| compound | symmetry | case | experiment | functional | remark | result |
|---|---|---|---|---|---|---|
| gray arsenic | - | -2% uniaxial strain along [11-20] | - | r2SCAN+rVV10 | - | DOS near EF (about ±0.2 eV) 0.092 states/eV per atom; elastic strain energy 2.441 meV atom⁻¹; applied uniaxial stress (σ > 0 for tension) -1.755 GPa |
| cubic MgMn₄Sn | #216 | - | - | OFR2 | - | DOS near EF (about ±0.2 eV) 1.233 states/eV per atom |
| CaInLaGa | F-43m | - | - | vdW-DF-C09 | - | DOS near EF (about ±0.2 eV) 0.759 states/eV per atom; Fermi-surface average of vF 4.809 10⁵ m/s |
| orthorhombic Ni₅Al | #65 | -1.5% uniaxial strain along [001] | - | r2SCAN | - | DOS near EF (about ±0.2 eV) 0.756 states/eV per atom; spin polarisation near the Fermi level -51.99 %; largest atomic spin magnetic moment 0.526 Bohr magnetons; elastic strain energy 1.172 meV atom⁻¹; applied uniaxial stress (σ > 0 for tension) -2.165 GPa |
| orthorhombic Hf₂AlN₃ | #71 | - | - | vdW-DF-C09 | - | DOS near EF (about ±0.2 eV) 0.226 states/eV per atom |
| orthorhombic Hg₄SSe₂Te | #65 | on the lattice of Eu4SSe2Te | - | HSE06 | - | DOS near EF (about ±0.2 eV) 0.549 states/eV per atom |
| delafossite PdCoO2 | R-3m | - | - | HSE06 | - | DOS near EF (about ±0.2 eV) 0.079 states/eV per atom |
| hexagonal ZnMoN₂ | #186 | - | - | AM05 | - | DOS near EF (about ±0.2 eV) 0.032 states/eV per atom |
| trigonal RuCu₃Ni₂ | #156 | - | - | PBEsol | - | DOS near EF (about ±0.2 eV) 1.217 states/eV per atom; spin polarisation near the Fermi level -42.83 %; isotropic shear modulus μ (Hill approximation) 68.11 GPa; E_Hill 184.3 GPa; C11 316.2 GPa; C12 201.0 GPa |
| orthorhombic manganese distannide (MnSn₂) | #58 | - | MnSn2 (CuAl2 (C16) type, I4/mcm): ordered moment 2.36 μB (for Mn, 77 K, neutron diffraction) | HSE06 | not the ground state; doubtful: it relaxed to a cell whose proportions differ from the given one's by over 8% | DOS near EF (about ±0.2 eV) 0.309 states/eV per atom; spin polarisation near the Fermi level -9.23 %; largest atomic spin magnetic moment 4.248 Bohr magnetons |
| orthorhombic cobalt monoboride (CoB) | #62 | -0.8% biaxial strain in the (001) plane | - | r2SCAN+rVV10 | - | DOS near EF (about ±0.2 eV) 0.168 states/eV per atom; elastic strain energy 1.645 meV atom⁻¹; average of the two in-plane principal stresses (tension taken as positive) -4.461 GPa |
| YPtAuAg | I-4m2 | - | - | PBEsol | - | DOS near EF (about ±0.2 eV) 0.360 states/eV per atom; Fermi-surface average of vF 5.719 10⁵ m/s; isotropic shear modulus μ (Hill approximation) 44.24 GPa; E_Hill 119.7 GPa; C11 167.5 GPa; C12 108.3 GPa |